formula & space group & case & method & remark & result \\
\hline
NbB2 (niobium diboride) & P6/mmm & vacancy-assisted Na migration, on Nb's site, paired with a vacancy of Nb & DFT (r2SCAN) & this method missed its lab check; the ideal crystal is unstable in this method & Ea for diffusion at constant cv 6.28 eV \\
O vacancy decorated with 2 F atoms near the (001) interface of monoclinic HfO2 on amorphous SiO2 & - & 0.7 Å into the monoclinic HfO2 from interface 1 & DFT (r2SCAN) & one site in one model; includes a wider rearrangement of the stack; not checked against measurements & binding energy (positive if bound) relative to 2 separate atoms of interstitial F 3.4 Å into the monoclinic HfO2 (Fermi level at the VBM of monoclinic HfO2) 5.54 eV \\
C2H6 adsorbed on chlorinated rutile TiO2(110) with 2.6 terminal and 2.6 bridging Cl per nm² & - & coverage 0.87 per nm², intact & r2SCAN+rVV10 & - & surface distortion energy 0.03 eV; adsorbate deformation energy 0.03 eV; interaction energy of the strained adsorbate and surface in the distortion/interaction analysis -0.56 eV; ΔEc,nl on adsorption (nonlocal dispersion term) -0.29 eV \\
hydroxylated α-Al2O3(0001) surface with 15.3 nm⁻² of bridging OH & - & reaction O-H* + Si(OMe)4 → O-Si(OMe)3* + MeOH (first ligand exchange), 1.37 nm² cell & rev-vdW-DF2//r2SCAN+rVV10 & r2SCAN+rVV10 missed its lab check on barriers & ΔE‡ relative to the adsorbed reactants 0.59 eV; energy of the activated complex with the isolated reactants taken as zero -0.17 eV; reverse barrier from the adsorbed products 0.97 eV; overall barrier height including desorption, max(Ej − Ei) over all states i and later states j 0.71 eV \\
(110) face of Si with one Si–H bond per top-layer atom & - & ordered monolayer of the alkene C6H12 (Si-H* + R-CH=CH2 → Si-CH2CH2R*, R = butyl), 4.79 molecules per nm², 2 per cell & r2SCAN+rVV10 on rev-vdW-DF2 geometries & not checked against measurements & reaction energy per molecule relative to the uncoated surface and gas-phase molecules (negative = favorable) -1.72 eV \\
OH adsorbed on bare monoclinic ZrO2(001) & - & coverage 0.93 per nm², intact & r2SCAN+rVV10 & the surface is metastable, as it has a lower form; a bond of the surface opens & sum of the net atomic Bader charges over the adsorbate -0.69 e; ΔE_vac on adsorption -0.03 eV; unsigned net spin moment of the adsorbate by Hirshfeld population analysis 0.05 Bohr magnetons \\
a-InGaZnO4 (6.9 OH/nm²) & - & band of the Ga-O stretch of OH bonded to Ga (the lower in wavenumber of 2 such; one mode per cell) at the reacting site before the step O-H* + O-AlMe2* → (O)2AlMe* + CH4 (earlier: AlMe3 monomer binds at O-H and loses Me as CH4), 1.2 nm² cell & DFT (PBEsol) & not checked against measurements; one small patch, and a learned potential made the glass; rough, from few k-points & in-plane infrared intensity Ix + Iy per cell 140 km/mol \\
a 6-atom Ni cluster on β-Si3N4(10-10) with 4.5 NH2 and 4.5 NH per nm² & - & lowest form found, unreacted with the surface & r2SCAN+rVV10 & this method missed its lab check; may include a change of the surface itself; an atom lies within the surface & island binding energy per atom with respect to well-separated adatoms (> 0 if bound) 1.43 eV \\
Ir(C2H4)2(acac) adsorbed on Ir(211) precovered with 5.5 H per nm² & - & 1.82 nm² cell, acac: acetylacetonate & rev-vdW-DF2 & this method missed its lab check on clean surfaces; it may split as it lands & adsorption energy relative to that on the clean surface (positive = destabilized) 1.19 eV \\
aqueous cleavage of the Si-Si bond of SiF-Si at a corner of a ten-atom cage cut from silicon and capped with H, as on a (111) face (a cluster model of silicon) by acid hydrolysis with H3O⁺ & - & 3 further explicit waters, etchant at 1 mol/L, a second alternative to the lowest path found, associative path & ωB97M-V/SMD//B3LYP-D4 & this method missed its lab check; a structure keeps a stray imaginary mode; probably too high, as the hydronium must stay beside the bond & overall free-energy barrier ΔG‡ (25 °C, largest climb from the reactants or any earlier minimum) 168.0 kJ/mol \\
polar orthorhombic (Pca21) Hf0.5Zr0.5O2 & - & clamped to the polar phase's (101) plane at 0% biaxial strain, in its own lowest orientation, one quasi-random Hf16Zr16O64 cell & DFT (LDA) & not checked against measurements & shortest pseudocubic lattice parameter 4.997 Å; middle pseudocubic lattice parameter 5.013 Å; maximum pseudocubic lattice parameter 5.197 Å \\
C on O's site in a stack of monoclinic HfO2(010) between TiN(001) electrodes with 3.7 more O per nm² & - & 9.9 Å from the electrode's outer plane at interface 1, in the monoclinic HfO2, at a site bonded to 3 Hf, 9.4×10¹³ per cm² & LAK & one site in one model; not checked against measurements & formation energy for an electron chemical potential equal to the electrode Fermi level, using graphite and gas-phase O2 molecules as references 9.10 eV \\
amorphous Nb2O5 & - & reaction Nb-O + HF → Nb-F + H-O of one molecule with one Nb-O bond, at one 1.79 Å bond picked for a low transition state, with the attacked Nb bonded to 6 O, and the leaving O to 2 Nb at an angle of 144° to the bond & r2SCAN+rVV10 & this method missed its lab check on reaction energies; a learned potential made the glass; other bonds change too; the search is unsure in glasses with a metal; the molecule falls apart with no barrier; the attacked bond doesn't fully break & reaction energy ΔE referenced to the isolated molecule and the bare glass, negative if favorable -1.00 eV \\
the reaction Al(N(CH3)2)3* + ZrI4* → Al(N(CH3)2)3I* + ZrI3* on Al-terminated D023-ZrAl3(110) & - & - & optB88-vdW//rev-vdW-DF2 & the same calculation in rev-vdW-DF2 missed its lab check; a lower path, on which other bonds change too, may exist & Ea relative to separately adsorbed reactants 1.44 eV \\
the aqueous cleavage of the Ge-Ge bond of GeH(OH)2-GeH3 (a cluster model of germanium) by water (helped by NH3) & - & 3 further explicit waters, etchant at 1 mol/L, associative path & ωB97M-V/SMD//B3LYP-D4 & this method missed its lab check & relative electronic energy of the product complex (separated reactants set to zero) -40.6 kJ/mol \\
tetragonal (P42/nmc) ZrO2 with Ho on 12.5% of the cation sites and compensating vacancies on 3.12% of the O sites & - & stress-free, one quasi-random Zr28Ho4O62 cell & DFT (LDA) & the same calculation in r2SCAN+rVV10 missed its lab check; a more distorted form of the stress-free polar phase is lower & relative energy (polar Pca2_1 phase = 0) -71.9 meV per formula unit \\
zero-bias junction of w-Ga0.67Sc0.33N(0001) with C-terminated TiC(111) on both sides & - & 8 cation planes thick, ordered alloy with zigzag chains of the rarer cation, rock-salt TiC strained to fit the film, single domain, planes counted from the interface that the polarization points away from & r2SCAN+rVV10 & not checked against measurements; the electrode is strained by up to 6.3%; an electrode reconstructed; an interface reacted & cation ⟨q_Bader⟩ in cation layer 7 1.69 e; cation ⟨q_Bader⟩ in cation layer 8 1.65 e \\
adsorbed CH3CH2CH3 on Al-terminated NiAl(100) & - & - & optB88-vdW//rev-vdW-DF2 & the same calculation in rev-vdW-DF2 missed its lab check on binding energies & harmonic-oscillator adsorption free energy at 10 Pa, 200 °C 0.71 eV; harmonic-oscillator adsorption free energy at 10 Pa, 300 °C 0.92 eV; harmonic-oscillator adsorption free energy at 10 Pa, 400 °C 1.12 eV \\
an O vacancy with added NH near the interface of amorphous HfO2 on amorphous InGa3Zn2O8 & - & 0.2 Å into the amorphous HfO2 from interface 1 & HISS & one site in one model; includes a wider rearrangement of the stack; a lower structure may be missing; the passivant doesn't stay bonded at the defect; not checked against measurements & passivation energy relative to N2 and H2 molecular reservoirs (negative = exothermic), EF at midgap of amorphous InGa3Zn2O8 -2.04 eV; ΔE for passivation by NH3 with H2 released, negative if exothermic, EF at mid-gap of a-InGa3Zn2O8 -0.81 eV \\
RuAl & Pm-3m & free-standing 1.12 nm thick (111) film, 13 atomic layers, both faces Al-terminated, with 6.5 O atoms/nm² adsorbed in an ordered layer on the top face, 300 K, current along [10-1] & DFT (r2SCAN) & not checked against measurements & conductance per unit width in the ballistic limit 11.0 G₀/nm; ballistic conductance per unit cross-sectional area 0.759 ×10¹⁵ S/m²; Sharvin conductance per unit area relative to the bulk value 0.557; bulk-normalized conductivity (CRTA, same τ as bulk) 0.302; fraction of the adsorbate-free film's ballistic conductance along the same lattice direction 1.06 \\
Hf2Si (dihafnium silicide) & I4/mcm & randomly distributed Hf vacancies, 6.2 per 100 lattice sites, or 9% of the Hf sites & DFT (PBEsol) & not fully relaxed & mass density 10.9 g cm⁻³; volumetric strain with respect to the ideal crystal with an equal number of sites (error bar of at least 0.5 percentage points) -1.3 % \\
amorphous InGaO_x (In/Ga = 1/5) & - & H atom (neighbours Ga at 1.67 Å (which has 3 O), Ga at 1.76 Å (3 O); nearest O at 2.59 and 2.71 Å) at an O vacancy holding one H (charge +1; as H on metal; the missing O was bonded to 1 In and 2 Ga; nearest metals Ga at 1.6 Å, Ga at 2.0 Å, In at 2.5 Å, Ga at 3.3 Å and Ga at 3.6 Å) & DFT (r2SCAN) & such values missed their lab check, which had only other elements; a learned potential made the glass & ²H NMR quadrupolar coupling parameter C_Q 0.074 MHz; asymmetry parameter of the nuclear quadrupole interaction 0.25 \\
the aqueous oxidation of the Ge-Si bond of GeH2(SiH3)-SiH3 (a cluster model of SiGe) by HO2⁻ & - & 4 further explicit waters, etchant at 1 mol/L, multistep oxidation & PBE0-D3(BJ)/SMD//B3LYP-D4 & this method missed its lab check & ΔG of the product complex vs. separated reactants (25 °C) -397.8 kJ/mol \\
rocksalt-structured ZnO with 4.17% of its cation sites taken by Na and 4.17% by B & - & stress-free, one quasi-random Zn44Na2B2O48 cell & HSE06 on r2SCAN+rVV10 geometries & not checked against measurements & valence band edge relative to the wurtzite VBM, with levels aligned at the anions -0.07 eV; conduction band minimum relative to that of the wurtzite phase, anion-aligned 0.22 eV \\